First-principles data

gaseous CF3NO, name: trifluoronitrosomethane
functional: binary-encounter-Bethe (BEB) theory on Hartree-Fock orbitals with an ωB97M-V threshold
remark: not checked against measurements
electron impact energy at maximum σ$_{ion}$: 120 eV

gaseous CF3C≡CH, name: 3,3,3-trifluoropropyne
functional: binary-encounter-Bethe (BEB) theory on Hartree-Fock orbitals with an ωB97M-V threshold
remark: not checked against measurements
electron impact energy at maximum σ$_{ion}$: 103 eV

gaseous SnCl3, name: tin trichloride
functional: binary-encounter-Bethe (BEB) theory on Hartree-Fock orbitals with an ωB97M-V threshold
remark: not checked against measurements
electron impact energy at maximum σ$_{ion}$: 68 eV

gaseous SnHF, name: fluorohydridotin
functional: binary-encounter-Bethe (BEB) theory on Hartree-Fock orbitals with an ωB97M-V threshold
remark: not checked against measurements
electron impact energy at maximum σ$_{ion}$: 69 eV

gaseous MeNO2, name: nitromethane
functional: binary-encounter-Bethe (BEB) theory on Hartree-Fock orbitals with an ωB97M-V threshold
remark: not checked against measurements
electron impact energy at maximum σ$_{ion}$: 96 eV

gaseous SiF2Cl2, name: dichlorodifluorosilane
functional: binary-encounter-Bethe (BEB) theory on Hartree-Fock orbitals with an ωB97M-V threshold
remark: not checked against measurements
electron impact energy at maximum σ$_{ion}$: 87 eV

gaseous GeHF, name: fluorogermylene
functional: binary-encounter-Bethe (BEB) theory on Hartree-Fock orbitals with an ωB97M-V threshold
remark: not checked against measurements
electron impact energy at maximum σ$_{ion}$: 74 eV

gaseous dmp, name: 3-dimethylaminopropyl radical
functional: binary-encounter-Bethe (BEB) theory on Hartree-Fock orbitals with an ωB97M-V threshold
remark: not checked against measurements
electron impact energy at maximum σ$_{ion}$: 76 eV

gaseous iBu, name: isobutyl radical
functional: binary-encounter-Bethe (BEB) theory on Hartree-Fock orbitals with an ωB97M-V threshold
remark: not checked against measurements
electron impact energy at maximum σ$_{ion}$: 74 eV

gaseous CH2SiH3, name: silylmethyl radical
functional: binary-encounter-Bethe (BEB) theory on Hartree-Fock orbitals with an ωB97M-V threshold
remark: not checked against measurements
electron impact energy at maximum σ$_{ion}$: 66 eV

gaseous SiHF3, name: trifluorosilane
functional: binary-encounter-Bethe (BEB) theory on Hartree-Fock orbitals with an ωB97M-V threshold
remark: not checked against measurements
electron impact energy at maximum σ$_{ion}$: 114 eV

gaseous pyrrole
functional: binary-encounter-Bethe (BEB) theory on Hartree-Fock orbitals with an ωB97M-V threshold
remark: not checked against measurements
electron impact energy at maximum σ$_{ion}$: 74 eV